DFT results

Compound  Space group  System  Theory  Remark  Substitutional energy [eV]
Ga2 N1 Ti6  P4/mmm  substitutional Si on the Ga site (Si$_\text{Ga}$), 1 in 8  DFT-PBEsol  -  -0.38
Zr2Ta2MoC5  Cm  Nb substituting for Ta (site 1 of 2), 1 in 6  r2SCAN+SOC  doubtful: it includes the strain energy of another functional's geometry  0.10
BiNbO4  P-1  Ta substituting for Nb (site 2 of 2), 1 in 4  DFT-HSE06  doubtful: it includes the strain energy of another functional's geometry  -0.66
Al3 Ga2 Mg2  C2/m  substitutional In on the Ga site (In$_\text{Ga}$), 1 in 8  DFT-r2SCAN  -  0.59
Al3 Au8  R$\bar{3}$c  substitutional Si on the Al site (Si$_\text{Al}$) (site 3 of 3), 1 in 12  optPBE-vdW  doubtful: it includes the strain energy of another functional's geometry  1.67
ordered Rb$_{0.5}$Na$_{0.5}$PbAs  P3m1  substitutional Sb on the Pb site (Sb$_\text{Pb}$) (site 2 of 2), 1 in 8  DFT-r2SCAN  doubtful  0.57
ordered ZnS$_{0.6}$Te$_{0.4}$  R3m  substitutional P on the S site (P$_\text{S}$) (site 3 of 3), 1 in 12  DFT (LDA)  doubtful: it includes the strain energy of another functional's geometry  1.54
C2 Sc3  R$\bar{3}$c  substitutional Ti on the Sc site (Ti$_\text{Sc}$), 1 in 18  optB88-vdW  doubtful: it includes the strain energy of another functional's geometry  -0.02
Sc3PtAu2In3  P31m  Mg substituting for In, 1 in 9  DFT-r2SCAN  -  0.35
Na2BeGeSe4  I-4  Al substituting for Ge, 1 in 4  DFT-HSE06  doubtful: it includes the strain energy of another functional's geometry  -0.12
omega-phase titanium  -  substitutional Co (Co$_\text{Ti}$) (11-fold site), 1 in 36  r2SCAN+rVV10  -  0.29
ScZr4TiSi4  P4/m  Ge substituting for Si, 1 in 16  vdW-DF2  doubtful: it includes the strain energy of another functional's geometry  0.18
ordered Ge$_{0.125}$Si$_{0.875}$  R$\bar{3}$m  substitutional As on the Ge site (As$_\text{Ge}$), under +0.8% of biaxial strain in the (0001) plane ({111} on the underlying cubic axes), 1 in 4  SevenNet-l3i5 (machine-learned potential)  -  -0.17
pyrochlore yttrium iridate  -  substitutional F on the O site (F$_\text{O}$) (next to 2 Ir), 1 in 28  DFT-PBEsol  -  -0.16
Se4 Ti5  I4/m  substitutional Mg on the Ti site (Mg$_\text{Ti}$) (12-fold site), 1 in 15  r2SCAN-L  doubtful: it includes the strain energy of another functional's geometry  1.15
C1 Sb2 Sc2 Y2  I4/mmm  substitutional Ge on the Sb site (Ge$_\text{Sb}$), 1 in 10  BEEF-vdW  doubtful: it includes the strain energy of another functional's geometry  0.24
NbS (niobium(II) sulfide)  P3m1  substitutional Gd on the Nb site (Gd$_\text{Nb}$), 1 in 18  MACE-MPA-0 (machine-learned potential)  -  -0.93
wurtzite-stannite Cu$_{2}$HgSiS$_{4}$  -  substitutional Se on the Hg site (Se$_\text{Hg}$), 1 in 4  MACE-MPA-0 (machine-learned potential)  -  1.48
tetragonal lead(II) titanate  P4mm  substitutional Sb on the Pb site (Sb$_\text{Pb}$), 1 in 8  DFT-r2SCAN  -  1.51
ordered In$_{0.75}$Ga$_{0.25}$N  P$\bar{4}$m2  substitutional B on the Ga site (B$_\text{Ga}$), 1 in 8  DFT-PBEsol  -  1.12
β1-Cu$_{3}$Al  Fm$\bar{3}$m  substitutional Ge on the Al site (Ge$_\text{Al}$), 1 in 8  rev-vdW-DF2  doubtful: it includes the strain energy of another functional's geometry  0.88
CaAl2O4  P21/m  Pb substituting for Ca, 1 in 4  DFT-HSE06  -  5.17
NbSe$_{2}$ (niobium(IV) selenide)  P6$_{3}$/mmc  substitutional Zn on the Nb site (Zn$_\text{Nb}$) (site 1 of 2), 1 in 12  rev-vdW-DF2  doubtful: it includes the strain energy of another functional's geometry  2.54
Al1 In2 P3  C222$_{1}$  substitutional Hg on the In site (Hg$_\text{In}$) (site 1 of 2), 1 in 8  DFT (LDA)  doubtful: it includes the strain energy of another functional's geometry  0.94
Ca3BPO3  P63/mmc  Ge substituting for B, 1 in 6  AM05  doubtful: it includes the strain energy of another functional's geometry  4.46
F5 Rb2 Ti1  P4/mmm  substitutional Br on the F site (Br$_\text{F}$) (2-fold site), 1 in 20  GAM  doubtful: it includes the strain energy of another functional's geometry  3.50
Hf2 Ni1 Pt1 Si2  R3m  substitutional Au on the Pt site (Au$_\text{Pt}$), 1 in 4  DFT (LDA)  doubtful: it includes the strain energy of another functional's geometry  1.89
Ni2 Pd1 Sn1  P4/mmm  substitutional Ag on the Pd site (Ag$_\text{Pd}$), 1 in 8  PET-OMAD-S (machine-learned potential)  -  1.06
Pt1 Si1 Zr1  Pnma  substitutional As on the Si site (As$_\text{Si}$), 1 in 8  DFT-HSE06  -  0.49
Hf3Pd4Bi2Sb2  Fmm2  Ta substituting for Hf (site 2 of 2), 1 in 9  r2SCAN+D3(BJ)-ATM  doubtful: it includes the strain energy of another functional's geometry  2.38
B1 Ir6 Ti2  Fm$\bar{3}$m  substitutional vanadium on the Ti site, 1 in 8  DFT-HSE06  -  2.10
HfNbCr4  F-43m  V substituting for Cr, 1 in 16  DFT-PBEsol  -  -0.17